## thermal ALD of Ir on Ir(111) from Ir(Me-amd)(CO)2, then O3, doses: 10 Pa for 2 s then 100 Pa for 10 s, with 5 s purges, Me-amd: N,N'-dimethylacetamidinate
a mean-field microkinetic model on r²SCAN+rVV10//rev-vdW-DF2 (worse than guessing on published processes) results
remark: this model missed its lab check; the model has no sink for the precursor's carbon, so any that stays limits growth; saturation is unsure, as dense layers rebuild the surface; no growth of Ir, with solid IrO2 favoured; that may be false, as this functional puts deposition too far uphill
net growth per cycle (GPC) of Ir at 200 °C: 0.049 atoms/nm²

## thermal ALD of IrSi on Si-terminated IrSi(011) (axes b < a < c) from IrCl3, then Si3H8, doses: 10 Pa for 2 s then 100 Pa for 10 s, with 5 s purges
a mean-field microkinetic model on r²SCAN+rVV10//rev-vdW-DF2 (worse than guessing on published processes) results
remark: this model missed its lab check; growth from the precursor alone may be false; some by-products' volatility is assumed; saturation is unsure, as dense layers rebuild the surface; unlimited, CVD-like growth from an endless supply of gas, off the film's composition; the amount may depend on the film's assumed reach
net growth per cycle (GPC) of Ir at 300 °C: 45 atoms/nm²
net growth per cycle (GPC) of Si at 300 °C: 76 atoms/nm²